DFT results

Calculations on the (001) surface plane of orthorhombic NiCuAl (space group No. 63) (7.6 Å slab) with r²SCAN yield an average nearest-neighbor distance of 2.436 Å, a film thickness t from the outermost nuclear positions of 5.808 Å and a shortest interatomic contact of 2.398 Å.

With HSE06, we obtain for the (100) surface of YNi2Sb2 (space group P4/nmm) (4.4 Å film) a workfunction of 4.4 eV.

Calculations on orthorhombic CdHg2SeTe2 (space group No. 36) with Stillinger-Weber (force field) (remark: without LO-TO splitting) yield an ω_max(Γ) of 234 cm-1.

Calculations on the (110) surface plane of tetragonal Fe3Pt2Ni5 (space group No. 123) (5.5 Å slab) with SevenNet-0 (machine-learned potential) yield a surface energy per unit area of 1.9 J/m².

Calculations on Pd2Pt2Ni4Si3Ge (space group Pm) with N12 (remark: doubtful: it includes the strain energy of another functional's geometry) yield a formation energy per atom of -0.8 eV/atom.

Calculations on a neutral He interstitial in β-Hg (space group I4/mmm) (32-atom cell) with MVS yield a density of electronic states g(E) within roughly 0.4 eV on either side of the Fermi level of 0.308 states/eV per atom.

Calculations on a neutral O monovacancy (V_{O}) (site 1 of 3) in monoclinic ordered Hf0.75Zr0.25O2 (space group No. 12) (36-atom supercell, elemental reference states) with r²SCAN (remark: doubtful: two programs disagree under PBEsol) yield an E_form of 7.3 eV.

Calculations on a neutral Sb monovacancy (V_{Sb}) (site 7 of 8) in triclinic InGa6AlSb8 (space group No. 1) (32-atom supercell, elemental reference states) with TM (remark: doubtful: it includes the strain energy of another functional's geometry) yield an E_form of 2.8 eV.

Calculations on a neutral P vacancy (site 1 of 2) in RbK3Au2P2 (space group Pm) (32-atom cell) with HSE06 yield a theoretical largest eigenvalue gap in the neighborhood of the Fermi level of 1.077 eV, a theoretical energy separation between the highest filled and lowest empty states of 0.070 eV, a M_tot per cell of 1 Bohr magnetons and a maximum local spin moment of 0.041 Bohr magnetons.

Calculations on a neutral Ir vacancy in L12 ScIr3 (space group Pm-3m) (32-atom cell) with r²SCAN yield a density of electronic states g(E) within roughly 0.4 eV on either side of the Fermi level of 0.850 states/eV per atom.

Calculations on AlB2-type ScB2 with r2SCAN+D3(BJ)-ATM yield a density of electronic states g(E) within roughly 0.4 eV on either side of the Fermi level of 0.272 states/eV per atom.

With PET-MAD-S 1.6 (machine-learned potential), we obtain for neutral Si on the Ti site (Si_{Ti}) in orthorhombic Ti2Si3C5 (space group No. 44) (50-atom supercell, elemental reference states) an E_form of 0.1 eV.

With MACE-MPA-0 (machine-learned potential), we obtain for hexagonal Ru9Ir (space group No. 187) a Hill shear modulus of 213.3 GPa, a Young's modulus (Voigt–Reuss–Hill average) of 534.9 GPa, an elastic stiffness constant C11 of 688.1 GPa, an elastic stiffness constant C12 of 213.0 GPa, an elastic stiffness constant C13 of 204.1 GPa and an elastic stiffness constant C33 of 640.5 GPa.

With HSE06, we obtain for S substituting for O (S_{O}) (next to 3 Ni) in rhombohedral Ni3ZnO7 (space group No. 148) (1-in-28 replacement) a lattice parameter a of 7.379 Å, a c-axis lattice parameter of 14.31 Å, an average distance from the impurity site to the 3 nearest atoms of 2.145 Å and a per-atom volume change ΔV/V_0 of 1.153 %.

With LDA, we obtain for the (010) surface plane of orthorhombic Ta5Ru (space group No. 65) (20.5 Å slab) (remark: doubtful: it includes the strain energy of another functional's geometry) a surface energy per unit area of 3.2 J/m².

With TASK, we obtain for RaAgSF (space group P4/nmm) an effective mass of electrons of 0.42 m_0.